First-principles data

Within PBEsol, orthorhombic ordered Mg₀.₅Cd₀.₅S₀.₅Se₀.₅ (space group Pmm2, No. 25) (1.5 GPa) (remark: without LO-TO splitting) is found to have a highest optical phonon frequency at Γ of 352 cm^-1.